DFT results

- Sr3SnO5 [I4/mcm, No. 140], (100) face: band alignment in G0W0 (on r²SCAN's bands) (remark: a learned potential puts a cut that couldn't be used 0.15 J/m² lower; the crystal distorts in a learned potential) ionisation energy by G0W0 at the most stable face 3.20 eV, electron affinity by G0W0 at the most stable face -0.25 eV
- Ag3BiTe4 [P-1]: r²SCAN+rVV10 volume 27.4 Å³ per atom